Simulation summary

## the aqueous cleavage of the Si-Sb bond of SiH2(OH)-SbH2 (a cluster model of antimony-doped silicon) by water (helped by NH3), 3 further explicit waters, etchant at 1 mol/L, associative path
r2SCAN-D4/SMD//B3LYP-D4 results
remark: this method missed its lab check; the change with temperature is unreliable
log10 of the Eyring rate per bond in s⁻¹ (80 °C, 1 mol/L of etchant): 4.5